PBEsol at r²SCAN's lattice predicts that the point defect S_O in baddeleyite-type HfO₂ (q = +2, 3-coordinate O site, point group C1) has a length of the defect's S-O bond of 1.728 Å.